Calculated properties

## PtS4Se2Ta2 (C2/m)
r2SCAN+D3(BJ) results
formation enthalpy: -1.0 eV/atom

## NaO4TaTl2 (Cm)
TPSS results
remark: doubtful: it includes the strain energy of another functional's geometry
formation enthalpy: -1.8 eV/atom

## ordered Sc0.25Ga0.25Al0.5N (Cmmm)
mBEEF results
formation enthalpy: -1.1 eV/atom

## ZrCr2Mn (F-43m)
MACE-MPA-0 (machine-learned potential) results
formation enthalpy: 0.1 eV/atom